DFT results

Compound & Space group & Method & Remark & Polycrystalline longitudinal sound velocity [km s⁻¹] & Isotropic aggregate V_S [km s⁻¹] & Θ_D (elastic) [K] \\
\hline
Ga4Si2TeSe & I-4 & PBEsol & - & 4.734 & 2.652 & 302.4 \\
ordered OsSi0.5Ge0.5 & P21 & PBEsol & - & 4.765 & 2.348 & 325.6 \\
InGa5Al2P2As6 & Fmm2 & PET-OMat-S (machine-learned potential) & - & 5.003 & 2.889 & 332.6 \\
LuSc5IrO12 & P1 & PBEsol & - & 6.700 & 3.521 & 520.7 \\
LaYCu2S2Te2 & Pc & PBEsol & - & 4.279 & 2.346 & 279.2 \\
Mo8Rh4Al3Ni & I4/mmm & PBEsol & - & 6.330 & 3.352 & 458.9 \\
Al3GaPAs2Sb & P1 & PET-OMat-S (machine-learned potential) & - & 5.399 & 3.108 & 354.4 \\
CrSbSe & P213 & PET-OMat-S (machine-learned potential) & - & 4.385 & 2.483 & 293.6 \\
In2Ga2AlAs3Sb2 & Cm & MACE-MPA-0+D3(BJ) (machine-learned potential) & - & 4.058 & 2.065 & 229.0 \\
HfZrPd12In2 & I4/mmm & PBEsol & - & 4.889 & 2.502 & 333.9 \\
TiNb2Si3Ge3 & C2 & PBEsol & - & 7.111 & 4.415 & 588.2 \\
ZrCoZn & P-62m & r2SCAN & - & 4.985 & 2.120 & 288.3 \\
In6P4SbAs & C222 & PBEsol & - & 4.332 & 2.330 & 257.4 \\
MgZnSi2Sb2As2 & C2 & PBEsol+U & - & 4.628 & 2.508 & 283.9 \\
Ta4NbMo2 & Cmmm & PBEsol & - & 4.554 & 1.932 & 251.0 \\
CoPt3Cu2 & Pmm2 & PBEsol & - & 4.476 & 2.111 & 298.6 \\
B5P2AsBiSb & P1 & PBEsol & - & 6.871 & 4.366 & 586.1 \\
Co6Mg3Al2Si & Immm & PBEsol & - & 7.064 & 4.191 & 607.5 \\
NbV5Ni2 & P-4m2 & PBEsol & - & 6.741 & 3.588 & 509.1 \\
MoMn2Ga & Fm-3m & MACE-MPA-0 (machine-learned potential) & - & 6.414 & 3.441 & 484.4 \\
B19 TiAu & Pmma & PBEsol & - & 4.227 & 2.079 & 274.4 \\
InAlGa2P3As & Pm & PBEsol & - & 5.581 & 3.141 & 371.1 \\
BeZn3Te3S & R3m & PBEsol & - & 4.242 & 2.324 & 267.0 \\
MnCoPtGa & F-43m & PET-OMat-S (machine-learned potential) & - & 4.564 & 2.224 & 312.1 \\
Co2AgAl & P-6m2 & PBEsol & - & 5.189 & 2.728 & 389.1 \\
NbCo4Ag & F-43m & PBEsol & - & 5.878 & 3.120 & 451.1 \\
K2NaCuF6 elpasolite & - & SevenNet-l3i5 (machine-learned potential) & not the ground state & 4.923 & 2.712 & 368.1 \\
In2AlAs3 & C2221 & PBEsol & - & 4.469 & 2.450 & 273.8 \\
Sc3SnO & P4/mbm & SevenNet-l3i5 (machine-learned potential) & doubtful & 5.306 & 3.184 & 406.7 \\
Al3GaS2Se4 & P1 & PBEsol & doubtful: it relaxed to a cell whose proportions differ from the given one's by over 8% & 3.972 & 2.341 & 269.1 \\
ordered Ta1.75Nb0.25C & Pm & PBEsol & - & 5.764 & 3.274 & 453.9 \\
RuPdP & F-43m & MACE-MPA-0 (machine-learned potential) & - & 5.704 & 2.689 & 368.3 \\